According to DFT-PBEsol, orthorhombic La3YSb4 [No. 65] has a theoretical energy gap of 0.0 eV.